{"formula": "Y3ScO6", "sg": "R3", "case": "-0.8% uniaxial strain along [0001]", "xc": "r2SCAN+D3(BJ)-ATM", "calculated minimum direct band gap [eV]": 5.149}
{"formula": "C8H9NSe", "sg": "P-1", "case": "at 1 GPa", "xc": "r2SCAN+D3(BJ)", "remark": "without LO-TO splitting", "highest optical phonon frequency at Γ [cm-1]": 3257}
{"formula": "Co8Pt3", "sg": "C2/m", "xc": "PBEsol+DMFT", "largest lasting magnetic moment of any d shell in the paramagnetic regime [μB]": 0.907, "highest instantaneous on-site magnetic moment of the d electrons [μB]": 1.677, "quasiparticle mass enhancement": 2.339}
{"formula": "TiNiLa2O6", "sg": "R-3", "xc": "CHGNet 0.3.0 (machine-learned potential)", "remark": "not the ground state", "bulk modulus K [GPa]": 153}
{"formula": "C18H12N2Se2", "sg": "C2", "xc": "HSE06+D3(BJ)", "calculated minimum direct band gap [eV]": 3.629, "mh* (harmonic average over directions) [m₀]": 2.123}
{"formula": "PbZrSr2O6", "sg": "R3", "xc": "PBEsol", "atomic volume [Å^3/atom]": 14.2}
{"formula": "Cd2MgSe3", "sg": "P3m1", "case": "on the lattice of MgCd2S3", "xc": "WC", "mh* (harmonic average over directions) [m₀]": 0.269}
{"formula": "rock-salt MgSe", "sg": "Fm-3m", "case": "at 2 GPa", "xc": "B3PW91", "calculated minimum direct band gap [eV]": 4.138, "experiment": "MgSe (zinc blende, F-43m) at ambient pressure: band gap 4.05 eV (300 K)"}